DFT results

## (110) surface of tungsten with a 2×1 superstructure of oxygen in threefold hollows at half-monolayer coverage, Cl atom (in ClMoO2; bonded to Mo) of reacted MoO2Cl2 (split into ClMoO2 (on W) and Cl (on W)), θ = 0.88 nm⁻²
r2SCAN ΔSCF on r2SCAN+rVV10 geometries results
remark: not checked against measurements; other products may be lower
core-level Cl 2p3/2 binding-energy shift (relative to Cl bonded to Mo in gaseous MoO2Cl2, after adding the adsorbate-free surface's work function): -3.08 eV
initial-state part of the Cl 2p3/2 shift (relative to Cl bonded to Mo in gaseous MoO2Cl2, after adding the adsorbate-free surface's work function): -0.75 eV
final-state (screening) part of the Cl 2p3/2 shift (relative to Cl bonded to Mo in gaseous MoO2Cl2, after adding the adsorbate-free surface's work function): -2.33 eV

## bare, unpassivated amorphous HfO2, Cl atom (in Cl3Hf; bonded to Hf; Cl-Hf 2.34 Å) of reacted HfCl4 (split into Cl3Hf (on Hf and O) and Cl (on Hf)), θ = 0.84 nm⁻²
PBEsol ΔSCF on r2SCAN+rVV10 geometries results
remark: not checked against measurements; one small patch, and a learned potential made the glass; other products may be lower
core-level Cl 2p3/2 binding-energy shift (relative to Cl bonded to Hf in gaseous HfCl4): -2.09 eV